Compound	Case	Method	Remark	E_C − E_F at the interface that the polarisation points away from [eV]	n-type Schottky barrier with polarisation pointing towards the interface [eV]	p-type SBH (polarization away from the interface) [eV]	Schottky barrier for holes Φ_Bp (P toward the contact) [eV]
metal-ferroelectric-metal stack of (001)-oriented P4mm BaTiO3 and Pt(001) electrodes at zero bias	25 cation planes thick, ending in TiO2, fcc Pt strained to fit the film, abrupt single-domain model	spin-polarized r2SCAN+rVV10 on geometries relaxed without spin	the same calculation in HSE06 missed its lab check; carriers spilled into the film in r2SCAN+rVV10, so barriers and fields reflect a pinned band edge, not the interface	0.36	-0.24	1.85	2.46